Computed values

## Zn2SnGeO6 [R3]
rigid-ion Morse (force field) results
lowest optical phonon at the zone centre (negative if imaginary): 139.4 cm⁻¹